DFT results

PbSnSSe in No. 8, P_S (site 1 of 2), substituted fraction x = 1/9; hybrid DFT (HSE06); theoretical energy gap between occupied and unoccupied states: 0.000 eV
pilsenite (Bi4Te3) in No. 166, Ag_Bi (6-fold site), substituted fraction x = 1/16; AM05; theoretical energy gap between occupied and unoccupied states: 0.000 eV
In2GaAlAs4 in P-4m2, neutral In vacancy, 32-atom cell; hybrid DFT (HSE06); theoretical energy gap between occupied and unoccupied states: 0.000 eV
2H-MoSe2 in P63/mmc, V substituting for Mo, 25% V; LDA+U; theoretical energy gap between occupied and unoccupied states: 0.000 eV
Ga5Al3As8 in No. 160, neutral Al_As (site 6 of 8), periodic cell with 48 atoms; WC; theoretical energy gap between occupied and unoccupied states: 0.000 eV
stannite Cu2CdGeSe4 in I-42m, Sn substituting for Cd, 1 in 4; hybrid DFT (HSE06); theoretical energy gap between occupied and unoccupied states: 0.000 eV
In7N2P3As2 in No. 8, Sn_As (site 1 of 2), 25% Sn doping; DFT-LDA; theoretical energy gap between occupied and unoccupied states: 0.000 eV
Pt2AgSe3 in No. 164, neutral Ag_Pt (6-fold site), periodic cell with 36 atoms; mBEEF; theoretical energy gap between occupied and unoccupied states: 0.000 eV
orthorhombic inverse perovskite Sr3SiO, Sn_Si, substituted fraction x = 1/8; DFT-LDA; theoretical energy gap between occupied and unoccupied states: 0.155 eV
KB2SbO6 in No. 148, Mo_Sb, substituted fraction x = 1/4; DFT (PBEsol); theoretical energy gap between occupied and unoccupied states: 0.272 eV
VP2O7 in No. 15; r2SCANh; theoretical energy gap between occupied and unoccupied states: 3.299 eV; highest spin moment of any atom: 0.808 μB
GdWO4Cl in No. 12, Se_Cl, substituted fraction x = 1/4; HISS; theoretical energy gap between occupied and unoccupied states: 2.307 eV; M_tot per cell: 29 μB; highest spin moment of any atom: 6.947 μB
Si8Ge3Sn5 in No. 1, B_Si (site 5 of 8), substituted fraction x = 1/16; DFT (PBEsol); theoretical energy gap between occupied and unoccupied states: 0.000 eV
Hg4Zn2Se3Te3 in P3m1, Cu substituting for Zn (next to 4 Se), 1 in 6; DFT (r2SCAN) (remark: doubtful: the moment doesn't fit the electron count, so bands are partly filled on this k-mesh); theoretical energy gap between occupied and unoccupied states: 0.000 eV
CaMg5As4 in No. 164, Al_Mg (site 1 of 3), substituted fraction x = 1/35; DD-RSH-CAM; theoretical energy gap between occupied and unoccupied states: 0.557 eV; M_tot per cell: 1 μB; highest spin moment of any atom: 0.231 μB
chalcopyrite CdGeAs2; MS0; theoretical energy gap between occupied and unoccupied states: 0.024 eV